Simulation summary

I2SrZr (P-3m1) by SevenNet-l3i5 (machine-learned potential) (remark: without LO-TO splitting) → highest zone-center phonon frequency 157 cm⁻¹